First-principles data

When the reaction AsH3(g) + Cl* → AsH2* + HCl(g) (exchange with a surface group; the molecule's H atom bonds to the surface group's Cl atom, and the rest of the molecule stays on the surface) at a surface In atom on otherwise clean InP(110) (a neighbouring P bears H, 1.47 nm² cell) is calculated with r2SCAN+rVV10 (remark: not checked against measurements), the E_ads before reaction (negative = bound) is -0.87 eV, the reaction energy from separated reactants to separated products is 0.78 eV, the energy of the adsorbed products relative to the separated reactants, before desorption is 0.35 eV and the energy required to desorb the gaseous product is 0.43 eV. When the reaction CH3Cl(g) → CH3* + Cl* (dissociative adsorption) at two neighbouring atoms of a step's edge (bare C and bare C) on 4H-polytype SiC, (0001) surface with bilayer steps, remaining dangling bonds terminated by H (2.62 nm² cell) is calculated with RPBE//r2SCAN+rVV10 (remark: not checked against measurements; its electronic state is in doubt), the E_ads before reaction (negative = bound) is 0.14 eV. When the reaction O-H* + SiH2Cl2 → O-SiH2Cl* + HCl (first ligand exchange) on amorphous InGaZnO4 with 6.9 OH per nm² (1.16 nm² cell) is calculated with rev-vdW-DF2//r2SCAN+rVV10 (remark: not checked against measurements; one patch of a glass that a learned potential made), the adsorption energy E_ads of the reactant (negative = exothermic) is -0.93 eV, the reaction energy from separated reactants to separated products is -0.40 eV, the reaction energy at the best site found, after byproduct desorption and relative to the separated reactants is -0.58 eV, the reaction energy ΔE_r before product desorption, referenced to the separated reactants is -0.90 eV and the ΔE_des (gaseous product) is 0.50 eV. We ran HSE06-D3(BJ)//r2SCAN+rVV10 on the etch step (*Ge)2Ge(OH)2 + H2O(g) → (*Ge)Ge(OH)3 + *GeH (H2O breaking the Ge-Ge back bond; once the site has reacted with 1 H2O) on Ge(100)-(2×1), with one H on each dimer atom (1.28 nm² cell) (remark: not checked against measurements) and found that its adsorption energy E_ads before reaction (negative = exothermic) is -0.48 eV and its reaction energy from separated reactants to product is 0.31 eV. We ran ωB97M-V//r2SCAN+rVV10 on the reaction OH* + EtOH → OEt* + H2O (surface group's replacement) on hydroxylated cubic bixbyite In2O3(111) with 3.4 bridging OH groups per nm² (1.78 nm² cell) (remark: not checked against measurements) and found that its E_ads before reaction (negative = bound) is -1.24 eV, its reaction energy from separated reactants to separated products is -0.15 eV, its energy of the adsorbed products relative to the separated reactants, before desorption is -0.91 eV and its energy required to desorb the gaseous product is 0.76 eV. We ran r2SCAN+rVV10 on the reaction SiH4(g) → SiH3* + H* (dissociative adsorption; SiH3 goes to the Ga atom and H to the Sb atom) at two bonded surface atoms (bare Ga and bare Sb) on GaSb(110) clean surface (1.58 nm² cell) (remark: not checked against measurements) and found that its E_ads before reaction (negative = bound) is -0.33 eV, its reaction energy relative to the separated reactants is 0.19 eV and its energy of reaction from isolated reactants to product, at the best site identified is -0.48 eV. We ran HSE06-D3(BJ)//r2SCAN+rVV10 on the etch step CH3F(g) → CH3 (on 1 S) + F (on 1 Zn) (CH3F breaking its C-F bond) on bare zinc-blende ZnS(110) (1.22 nm² cell) (remark: not checked against measurements) and found that its E_ads before reaction (negative = bound) is -0.41 eV and its reaction energy from the separated reactants to the product is -0.33 eV. When the ligand transfer F* + AlCl(CH3)2 → CH3* + AlFCl(CH3), which hands CH3 to the added Ga atom (originally bonded to 6 F) on GaF3(01-12) carrying one additional GaF3 formula unit (2.01 nm² cell) is calculated with HSE06-D3(BJ)//r2SCAN+rVV10 (remark: not checked against measurements), the E_ads before reaction (negative = bound) is -2.21 eV, the reaction energy from the separated reactants to the separated products is -1.47 eV, the ΔE from separated reactants to adsorbed products, prior to desorption is -1.60 eV and the E_des(product) is 0.13 eV. When the reaction O-H* + Co(EtCp)2 → O-Co(EtCp)* + EtCpH (first ligand exchange) on hydroxylated (101) surface of α-cristobalite SiO2, 4.9 OH nm⁻², all single silanols (1.63 nm² cell) is calculated with HSE06-D3(BJ)//r2SCAN+rVV10 (remark: not checked against measurements), the E_ads before reaction (negative = bound) is -0.96 eV and the energy of the adsorbed products relative to the separated reactants, before desorption is -0.19 eV. We ran RPBE//r2SCAN+rVV10 on the reaction Ti(NMe2)4 → Ti(NMe2)3* + NMe2* (dissociative adsorption) on bare Al(111) (1.10 nm² cell) (remark: not checked against measurements) and found that its E_ads before reaction (negative = bound) is 0.99 eV and its reaction energy relative to the separated reactants is 1.21 eV. When the ligand transfer O* + SOF2 → O-SOF* + F*, which hands F to a top Zn atom (originally bonded to 3 O) on pristine wurtzite ZnO(10-10) (1.34 nm² cell) is calculated with ωB97M-V//r2SCAN+rVV10 (remark: not checked against measurements), the E_ads before reaction (negative = bound) is -0.91 eV and the reaction energy from the separated reactants to the product is -2.33 eV. When the etch step CHF3(g) → CHF2 (on 2 Ru) + F (on 1 Ru) (CHF3 breaking its C-F bond) on (0001)-oriented ruthenium with a clean surface (1.01 nm² cell) is calculated with RPBE//r2SCAN+rVV10 (remark: not checked against measurements), the E_ads before reaction (negative = bound) is 0.23 eV and the reaction energy from the separated reactants to the product is 0.31 eV.